1. C (Fd-3m), Sb on C's site, charge +1, no free-carrier scattering, 1e20 defects/cm³: r2SCAN + T-matrix and Boltzmann transport (remark: this method missed its lab check on dopants that give free carriers) lattice thermal conductivity at 200 K 620 W/(m K), lattice thermal conductivity at 400 K 434 W/(m K), lattice thermal conductivity at 600 K 397 W/(m K)
2. Ru thermal ALD on Ru(10-15) with Ru(cymene)(chd) as precursor and HCOOH as co-reactant, doses: 10 Pa for 2 s then 100 Pa for 10 s, with 5 s purges, chd: 1,3-cyclohexadiene, cymene: p-cymene: a mean-field microkinetic model on optB88-vdW//rev-vdW-DF2 (worse than guessing on published processes) (remark: this model missed its lab check; every site acts as a step edge in the model; the precursor already loosens a ligand as it lands; the model has no sink for the precursor's carbon, so any that stays limits growth; no growth of Ru, with solid C favoured; that may be false, as this functional puts deposition too far uphill; not yet steady) net Ru growth per cycle (100 °C) 0.00 atoms/nm²
3. antipolar orthorhombic (Pbca) Hf0.5Zr0.5O2 doped with 9.38 cat.% Ce, stress-free, one quasi-random Zr15Hf14Ce3O64 cell: r2SCAN+rVV10 effective coordination number of O 3.4, mean bond length of O 2.152 Å
4. S on O's site near the interface of amorphous Al2O3 on monolayer MoS2, 1.0 Å into the amorphous Al2O3 from interface 1, at a site bonded to 3 Al: HISS (remark: one site in one model; includes a wider rearrangement of the stack; not converged with the cell's size; the same calculation in HSE06 missed its lab check) transition level above valence band of monolayer MoS2 (+2/0) 0.72 eV
5. SiCl3N(C(CH3)(NCH3))(CH3) adsorbed on Si-terminated MnP-type RhSi(011) (axes b < a < c): detailed balance with unit sticking on rev-vdW-DF2 (remark: this method missed its lab check on binding energies; a lower, chelated state may have been missed) log10 of the desorption rate constant in s⁻¹ (200 °C) 6.6, log10 of the desorption rate constant in s⁻¹ (300 °C) 8.8, log10 of the desorption rate constant in s⁻¹ (400 °C) 10.4
6. reaction of the HF2⁻ anion with Si(GeH3)F2–GeH3 (model compound for SiGe) that cleaves the Si–Ge linkage in water, 3 further explicit waters, etchant at 1 mol/L, associative path: ωB97M-V/C-PCM//B3LYP-D4 (remark: this method missed its lab check; B3LYP-D4 and ωB97M-V disagree, so the saddle may be misplaced; ωB97M-V's barriers for Ge and SiGe are far above those from measured etch rates) Gibbs energy barrier at 25 °C (largest rise from the reactants or any minimum reached first) 41.4 kJ/mol, log10 of the Eyring rate per bond in s⁻¹ (25 °C, 1 mol/L of etchant) 5.5
7. CH3CH2CH2CH2(ads) → CH3CH2CH2CH(ads) + H(ads) on the Pt(111) surface: optB88-vdW//rev-vdW-DF2 (remark: the same calculation in rev-vdW-DF2 missed its lab check) activation barrier from the adsorbed reactant 0.84 eV
8. amorphous In-Ga-Zn oxide (In:Ga:Zn = 2:1:1), O atom (bonded to 4 In; 3.02 Å from the defect) at interstitial H (charge +1; as a hydroxyl; nearest metals Zn at 2.5 Å, In at 2.6 Å, In at 2.7 Å, In at 2.9 Å and In at 3.2 Å): LAK on r2SCAN geometries (remark: such values missed their lab check; a learned potential made the glass) quadrupole coupling C_Q of ¹⁷O 2.44 MHz